According to r2SCAN+rVV10, tetragonal (P4mm) PbZr0.5Ti0.5O3(001) sandwiched between short-circuited Pd(001) electrodes (17 cation planes thick, ending in PbO, ordered alloy, fcc Pd strained to fit the film, single domain, planes counted from the interface that the polarization points away from) (remark: not checked against measurements; an interface reacted) has a DOS at the Fermi level in cation layer 7 of 3.2e-06 per eV per cation, a DOS at the Fermi level in cation layer 8 of 2.3e-06 per eV per cation, a DOS at the Fermi level in cation layer 9 of 1.9e-06 per eV per cation, a DOS at the Fermi level in cation layer 10 of 2.7e-06 per eV per cation, a DOS at the Fermi level in cation layer 11 of 1.5e-05 per eV per cation and a DOS at the Fermi level in cation layer 12 of 4.5e-05 per eV per cation.